Crystal, Symmetry, Functional, Result
RbTlMo2O8, P-3m1, r2SCAN, electron mass m* in the basal (ab) plane 5.7 mₑ
CrSnSe₂, #1, r2SCAN, energy above the ground-state hull 117 meV/atom; cohesive energy 3.47 eV atom⁻¹; volumetric mass density 5.45 g/cm³; E_form (SOC) -0.513 eV atom⁻¹
Cs2PbTa6Cl18, R-3, r2SCAN, energy above the ground-state hull 0.0 meV/atom; cohesive energy 4.45 eV atom⁻¹; volumetric mass density 5.23 g/cm³; E_form (SOC) -1.646 eV atom⁻¹
Pb3Mg3(TeO6)(PO4)2, P321, r2SCAN, elastic modulus c11 111 GPa; elastic modulus c12 56.3 GPa; elastic modulus c13 55.8 GPa; elastic modulus c33 143 GPa; elastic modulus c44 26.6 GPa; elastic modulus c14 8.3 GPa
Gd₂Ir₂O₇, #227, r2SCAN, modulus of the Gd atomic spin moment with SO coupling 6.80 Bohr magnetons; spin contribution to the total magnetic moment with SOC 14.94 μB per formula unit
CrRu₂, #8, r2SCAN, electronic density of states at the Fermi level N(EF) 0.82 per eV per atom
ScMg₂Pd₅, #139, r2SCAN, elastic modulus c11 189 GPa; elastic modulus c12 87.9 GPa; elastic modulus c13 112 GPa; elastic modulus c33 162 GPa; elastic modulus c44 74.6 GPa; elastic modulus c66 66.6 GPa
Li₄AlNbO₆, #5, r2SCAN shifted to the HSE06 gap, photon energy at which the direct absorption coefficient reaches 1 μm⁻¹ 5.44 eV; calculated absorption threshold measured from the band-gap energy 0.09 eV; photon energy at which the direct absorption coefficient reaches 10 μm⁻¹ 5.64 eV; direct absorption coefficient at 589 nm 0.00 per μm; ideal solar cell efficiency for a 0.5 μm thick absorber with direct absorption only 0.0 %
LaScGe₂, #62, r2SCAN, σ_abs/V for a small spherical nanoparticle in water at λ = 400–700 nm 12 μm²/μm³; σ_abs/V for a small spherical nanoparticle in water at λ = 700–1350 nm 6.2 μm²/μm³
Sr3Ca12Al, P4/mmm, r2SCAN, daylight transmittance of a 10 nm film 60 %; hyperbolic bandwidth 0.00 eV; ⟨ε2^inter⟩ (800–2500 nm) 24
SrLaNpO₆, #163, r2SCAN, average volume per atom 16.3 Å³ per atom
HfZr₂Al, #123, r2SCAN, ε2^inter(3 eV) 14; ε2^inter(5 eV) 6.2
La₄YMg, #123, r2SCAN, La 5d orbital occupancy per atom 2.4; La 5d-band center vs. EF (occupied states) -0.94 eV; La 4f orbital occupancy per atom 0.1; La 4f-band center vs. EF (occupied states) -0.63 eV; Y 4d orbital occupancy per atom 1.8; Y 4d-band center vs. EF (occupied states) -0.85 eV
NaCaHgSb, F-43m, r2SCAN+rVV10, "B/G ratio 1.48; longitudinal sound velocity 3.37 km/s; shear wave velocity 2.01 km/s; average speed of sound 2.23 km/s; TD 222 K; κL,min 0.46 W/mK"
NpSn₂S₄, #65, r2SCAN+rVV10, ρλ along the worst axis 752 ×10⁻¹⁶ Ω m²
Zr₂Pd₄GaAl, #164, r2SCAN, reflectance at a wavelength of 450 nm 52 %; reflectance at a wavelength of 550 nm 45 %; reflectance at a wavelength of 633 nm 37 %; reflectance at a wavelength of 650 nm 35 %